Simulation summary

We ran RPA+ on HSE06's orbitals on interstitial Ga diffusion in α-quartz silica (q=+3) (remark: this method missed its lab check) and found that its migration energy E$_m$ parallel to [0 0 1] is 0.17 eV.

When a Zn antisite on the Mg site in MgCdZn$_2$Se$_4$ (No. 121) (under the most favorable growth conditions for the defect) is calculated with r2SCAN+rVV10 with HSE06 band edges, the midgap formation energy is -0.06 eV.

When a missing N atom in Hf$_2$N$_2$S (No. 71) is calculated with r2SCAN with HSE06 band edges, the full width at half maximum of the emission band at room temperature for electron capture at charge +2 is 0.44 eV.

When the (001) surface of CuInSiTe4 (I-4) (ending in Si over 2 Te, from the bulk band edges) is calculated with r2SCAN+rVV10, the electron affinity χ is 4.1 eV.

We ran r2SCAN on a (100) slab of Wadsley–Roth Nb$_9$O$_{21}$(PO$_4$) (No. 82) (terminated by a half-occupied layer of O over NbO$_2$, from the bulk band edges) and found that its ionisation energy is 7.7 eV.

We ran r2SCAN with HSE06 band edges on a missing Ca atom in distorted antiperovskite Ca$_3$AsN (Wyckoff 8d, x = 0.22, y = 0.02, z = 0.72) (remark: further charges may be stable) and found that its E$_{ZPL}$ (electron capture, initial charge -1) is 1.52 eV.

When a missing In atom in CdInPSe (No. 160) (under the most favorable growth conditions for the defect) is calculated with r2SCAN+rVV10 with HSE06 band edges, the midgap formation energy is 2.79 eV.

When Te vacancy in Na14Mg2Te9 (P-3) (site 1a at 0 0 0) is calculated with r2SCAN+rVV10 with HSE06 band edges (remark: further charges may be stable), the number of unpaired spins in charge state +2 is 0.00, the number of unpaired spins in charge state +1 is 1 and the number of unpaired spins in charge state 0 is 0.00.

When a (201) slab of post-titanite CaGe$_2$O$_5$ (terminated by O over O and CaGe$_2$O$_2$, from the bulk band edges) is calculated with r2SCAN, the electron affinity χ is 3.3 eV.

When interstitial Co diffusion in polar orthorhombic hafnium oxide (q=+3) is calculated with RPA+ on r2SCAN's orbitals (remark: At the highest saddle the closed shell isn't the lowest electronic state; If the spin changes on the way, to 4 unpaired electrons, the barrier in r2SCAN could be as low as 2.86 eV; If the spin changes on the way, to 4 unpaired electrons, the barrier in HSE06 could be as low as 2.84 eV; If the spin changes on the way, to 2 unpaired electrons, the barrier in r2SCAN in the smaller cell could be as low as 3.11 eV; this method missed its lab check), the migration energy E$_m$ parallel to [0 0 1] is 3.47 eV.

We ran r2SCAN on a neutral missing Ca atom in Ca$_2$Rh (No. 225) (Ca-rich regime) and found that its E$_{form}$ is 1.3 eV.

When the (102) surface of LaAgOS (P4/nmm) (ending in AgO over S, from the bulk band edges) is calculated with HSE06, the electron affinity χ is 2.8 eV.

When a Mg-on-Ga substitution in Ag$_2$InGaS$_4$ (No. 82) (under the most favorable growth conditions for the defect) is calculated with r2SCAN with HSE06 band edges, the formation energy E$_f$ of the defect with charge 0 for a Fermi level at the top of the valence band is 1.23 eV and the formation energy E$_f$ of the defect with charge -1 for a Fermi level at the top of the valence band is 1.33 eV.

When the (01-2) surface of Pd(AsF6)2 (P-1) (ending in half a plane of F over half a plane of F, half a plane of PdAs2, half a plane of F, half a plane of F and 2 F, from the bulk band edges) is calculated with r2SCAN+rVV10, the electron affinity χ is 7.4 eV.

We ran r2SCAN with HSE06 band edges on an O self-interstitial in beta-RbNdMo$_2$O$_8$ (under the most favorable growth conditions for the defect) and found that its midgap formation energy is 2.26 eV.

When Ga on Hf's site next to Y on Zr's site in HfZrO4 (Pc) (an ordered alloy) is calculated with HSE06 (remark: the host may rearrange around Ga_Hf–Y_Zr(+2)), the total magnetic moment in charge state +2 is 2 μB.